compound & symmetry & system & functional & result \\
\hline
Sc$_{2}$AsSb & P4/mmm, No. 123 & P2/m configuration, 67% heteroatomic pairs & r2SCAN & density of states within about 0.4 eV of the Fermi level 0.136 states/eV per atom; energy relative to the R-3m order 48.82 meV/atom \\
LiC2S2 & C2/m & - & r2SCAN & volume 18.5 Å³/atom \\
MgTl$_{2}$HfTe$_{4}$ & P4/nbm, No. 125 & - & vdW-DF2 & formation energy -0.69 eV/atom \\
Y$_{2}$FeC$_{2}$ & C2/m, No. 12 & ε$_{biax}$ = +3% in the (001) plane, all other strains zero & r2SCAN & computed band gap 0.00 eV \\